Within mBEEF, MgZr2Mo in P4/mmm (remark: doubtful: it includes the strain energy of another functional's geometry) is found to have a formation energy of 0.0 eV atom⁻¹.

Within DFT (LDA), MgGa5 in C2/m (remark: doubtful: it includes the strain energy of another functional's geometry) is found to have a formation energy of 0.0 eV atom⁻¹.

Sc8Ni6InSn in P2/m was studied in DFT-r2SCAN, where its formation energy equals -0.5 eV atom⁻¹.

Within DFT-PBEsol, Ca3Mg6Sb2PAs3 in P31m is found to have a formation energy of -0.9 eV atom⁻¹.